{"formula": "wurtzite AlN alloyed with B at 4.17% of the cation sites", "case": "(0001) film, +3% biaxial strain, one Al46B2N48 SQS, single-domain", "xc": "DFT-PBEsol", "remark": "the same calculation in r2SCAN+rVV10 missed its lab check", "piezoelectric strain coefficient d33,f of a clamped thin film, normal to the film plane [pm/V]": 8.29}